First-principles data

H2O adsorbed on Ir(111) with a precoverage of 2.9 CH2CHCH2 nm⁻², slab area 1.03 × 10⁻¹⁴ cm² per cell | r²SCAN+rVV10//rev-vdW-DF2 (remark: the same calculation in rev-vdW-DF2 missed its lab check on clean surfaces; it binds differently on the clean surface) | E_ads − E_ads(clean surface), positive if weaker: 0.23 eV
CH2OH adsorbed on Mo(110) with a precoverage of 1.7 C6H6 nm⁻², slab area 1.75 × 10⁻¹⁴ cm² per cell | rev-vdW-DF2 (remark: this method missed its lab check on clean surfaces; the clean surface's cell may differ in width) | E_ads − E_ads(clean surface), positive if weaker: 0.07 eV
atomic I adsorbed on Ni/Si-terminated NiSi(111) precovered with 1.9 (EtCp) per nm², slab area 1.54 × 10⁻¹⁴ cm² per cell | RPBE//rev-vdW-DF2 (remark: the same calculation in rev-vdW-DF2 missed its lab check on clean surfaces; the clean surface's cell may differ in width) | E_ads − E_ads(clean surface), positive if weaker: -0.09 eV
Rh(acac)(CO)2 adsorbed on Rh(111) precovered with 11.4 Al per nm², 1.57 nm² cell, acac: acetylacetonate | RPBE//rev-vdW-DF2 (remark: the same calculation in rev-vdW-DF2 missed its lab check on clean surfaces; the surface itself rearranges; a bond is so stretched that an adsorbate may be little more than its pieces; it may split as it lands; the layer has a lower arrangement that the search missed; the search may have missed a lower arrangement of the layer; it binds differently on the clean surface) | E_ads − E_ads(clean surface), positive if weaker: -1.66 eV
Cu(dmap)2 adsorbed on Al-terminated θ-CuAl2(001) precovered with 5.5 CH3 per nm², 1.83 nm² cell, dmap: 1-dimethylamino-2-propoxide | optB88-vdW//rev-vdW-DF2 (remark: the same calculation in rev-vdW-DF2 missed its lab check on clean surfaces; the surface itself rearranges; the layer rearranges into a higher form than its reference, and a lower one may exist; a bond is so stretched that an adsorbate may be little more than its pieces; the clean surface was searched harder than the layer) | E_ads − E_ads(clean surface), positive if weaker: 1.05 eV
SiH2I adsorbed on Si-terminated tetragonal WSi2(112) precovered with 12.9 O per nm², 1.24 nm² cell | rev-vdW-DF2 (remark: this method missed its lab check on clean surfaces; the surface itself rearranges; an adsorbed state may be short-lived; may include a further rebuilding of the surface) | E_ads − E_ads(clean surface), positive if weaker: 0.58 eV
HCOO on Cp-precovered Ru(0001) (1.3 Cp/nm²), slab area 1.59 × 10⁻¹⁴ cm² per cell | r²SCAN+rVV10//rev-vdW-DF2 (remark: the same calculation in rev-vdW-DF2 missed its lab check on clean surfaces; the clean surface's cell may differ in width) | E_ads − E_ads(clean surface), positive if weaker: -0.17 eV
Ta(CH3)3Cl2 adsorbed on the Si-terminated TaSi2(10-12) surface pre-covered by 13.8 H nm⁻², slab area 1.53 × 10⁻¹⁴ cm² per cell | optB88-vdW//rev-vdW-DF2 (remark: the same calculation in rev-vdW-DF2 missed its lab check on clean surfaces; it binds differently on the clean surface) | E_ads − E_ads(clean surface), positive if weaker: 0.34 eV
SiH3 on Si-terminated tetragonal MoSi2(112) with 2.4 (CH3)3CN nm⁻² preadsorbed, slab area 1.65 × 10⁻¹⁴ cm² per cell | RPBE//rev-vdW-DF2 (remark: the same calculation in rev-vdW-DF2 missed its lab check on clean surfaces; the clean surface's cell may differ in width) | E_ads − E_ads(clean surface), positive if weaker: 0.79 eV
Al(CH3)2Cl adsorbate on Al/Ni-terminated NiAl(110) with a preadsorbed dmap density of 2.4 nm⁻², 1.64 nm² cell, dmap: 1-dimethylamino-2-propoxide | rev-vdW-DF2 (remark: this method missed its lab check on clean surfaces; the layer has a lower arrangement that the search missed; the clean surface's cell may differ in width) | E_ads − E_ads(clean surface), positive if weaker: 0.51 eV
Si2H6 adsorbed on the Si-precovered (13.7 nm⁻²), Co/Si-terminated (100) surface of CoSi, slab area 1.17 × 10⁻¹⁴ cm² per cell | optB88-vdW//rev-vdW-DF2 (remark: the same calculation in rev-vdW-DF2 missed its lab check on clean surfaces; an adsorbed state may be short-lived; it may split as it lands; it binds differently on the clean surface) | E_ads − E_ads(clean surface), positive if weaker: 1.57 eV
SiH3CH3* on Si-terminated RhSi(011) (MnP prototype, b < a < c) at a preadsorbed Cl coverage of 8.8 nm⁻², slab area 1.58 × 10⁻¹⁴ cm² per cell | optB88-vdW//rev-vdW-DF2 (remark: the same calculation in rev-vdW-DF2 missed its lab check on clean surfaces; a pose with a barely broken bond is lower; an adsorbed state may be short-lived; it binds differently on the clean surface) | E_ads − E_ads(clean surface), positive if weaker: 0.10 eV
Co(iPr-amd)2 adsorbed on Si-terminated CoSi2(111) precovered with 2.0 N(CH3)2 per nm², 1.49 nm² cell, iPr-amd: N,N'-diisopropylacetamidinate | rev-vdW-DF2 (remark: this method missed its lab check on clean surfaces; it binds differently on the clean surface) | E_ads − E_ads(clean surface), positive if weaker: 1.27 eV
Al(C2H5)3 adsorbed on the C2H5-precovered (5.2 nm⁻²), Al/Sc-terminated Al3Sc(111) surface, slab area 1.16 × 10⁻¹⁴ cm² per cell | optB88-vdW//rev-vdW-DF2 (remark: the same calculation in rev-vdW-DF2 missed its lab check on clean surfaces; it binds differently on the clean surface) | E_ads − E_ads(clean surface), positive if weaker: 0.58 eV
AlH3(N(CH3)3) adsorbed on Al-terminated RuAl(100) precovered with 1.9 chd per nm², 1.61 nm² cell, chd: 1,3-cyclohexadiene | optB88-vdW//rev-vdW-DF2 (remark: the same calculation in rev-vdW-DF2 missed its lab check on clean surfaces; the clean surface's cell may differ in width) | E_ads − E_ads(clean surface), positive if weaker: -0.25 eV